Simulation summary

Q: What does r²SCAN with spin–orbit coupling give for electrons in the conduction band of Li₂W₂O₇ (lithium tungsten oxide) in P1̄, No. 2 (remark: The electrons are so heavy that they may hop rather than move in bands, which the calculation assumes)?
A: The thermopower S with 1e+18 carriers/cm³ at 600 K is -759 μV/K, the thermopower S with 1e+19 carriers/cm³ at 600 K is -561 μV/K, the thermopower S with 1e+20 carriers/cm³ at 600 K is -362 μV/K and the thermopower S with 1e+21 carriers/cm³ at 600 K is -163 μV/K.

Q: What does HSE06 with spin–orbit coupling give for electrons in the conduction band of CrW₃O₁₂ (chromium tungsten oxide) in P1, No. 1?
A: The thermopower S with 1e+18 carriers/cm³ at 600 K is -792 μV/K, the thermopower S with 1e+19 carriers/cm³ at 600 K is -593 μV/K, the thermopower S with 1e+20 carriers/cm³ at 600 K is -395 μV/K and the thermopower S with 1e+21 carriers/cm³ at 600 K is -198 μV/K.

Q: What does HSE06 with spin–orbit coupling give for p-type carriers in α-HgS?
A: The thermopower S with 1e+18 carriers/cm³ at 600 K is 713 μV/K, the thermopower S with 1e+19 carriers/cm³ at 600 K is 515 μV/K, the thermopower S with 1e+20 carriers/cm³ at 600 K is 318 μV/K and the thermopower S with 1e+21 carriers/cm³ at 600 K is 132 μV/K.

Q: What does r²SCAN with spin–orbit coupling give for electrons in SrCuNb2O6F in I-4m2 (remark: The undoped crystal's own electrons and holes change the coefficient by 10 μV/K or more up to 10¹⁹ per cm³ at 300 K, up to 10²⁰ at 600 K and up to 10²⁰ at 900 K, and the second set's often at heavier doping and lower temperature too. Those values hang on the gap, and on giving electrons and holes the same relaxation time. r2SCAN usually makes a gap too narrow. HSE06 gives these bands a gap of 1.28 eV)?
A: The thermopower S with 1e+18 carriers/cm³ at 600 K is -200 μV/K, the thermopower S with 1e+19 carriers/cm³ at 600 K is -199 μV/K, the thermopower S with 1e+20 carriers/cm³ at 600 K is -177 μV/K and the thermopower S with 1e+21 carriers/cm³ at 600 K is -48 μV/K.

Q: What does r²SCAN with spin–orbit coupling give for electrons in the conduction band of YAl₃O₆ (yttrium aluminum oxide) in C2/c, No. 15?
A: The thermopower S with 1e+18 carriers/cm³ at 600 K is -499 μV/K, the thermopower S with 1e+19 carriers/cm³ at 600 K is -304 μV/K, the thermopower S with 1e+20 carriers/cm³ at 600 K is -129 μV/K and the thermopower S with 1e+21 carriers/cm³ at 600 K is -29 μV/K.

Q: What does r²SCAN with spin–orbit coupling give for p-type carriers in PbFCl-type SrBrF?
A: The thermopower S with 1e+18 carriers/cm³ at 600 K is 777 μV/K, the thermopower S with 1e+19 carriers/cm³ at 600 K is 579 μV/K, the thermopower S with 1e+20 carriers/cm³ at 600 K is 383 μV/K and the thermopower S with 1e+21 carriers/cm³ at 600 K is 201 μV/K.

Q: What does HSE06 with spin–orbit coupling give for holes in ScInSe2 in R-3m?
A: The thermopower S with 1e+18 carriers/cm³ at 600 K is 332 μV/K, the thermopower S with 1e+19 carriers/cm³ at 600 K is 212 μV/K and the thermopower S with 1e+20 carriers/cm³ at 600 K is 71 μV/K.

Q: What does r²SCAN with spin–orbit coupling give for electrons in the conduction band of TeO₃ in C2/m, No. 12?
A: The thermopower S with 1e+18 carriers/cm³ at 600 K is -488 μV/K, the thermopower S with 1e+19 carriers/cm³ at 600 K is -293 μV/K and the thermopower S with 1e+20 carriers/cm³ at 600 K is -121 μV/K.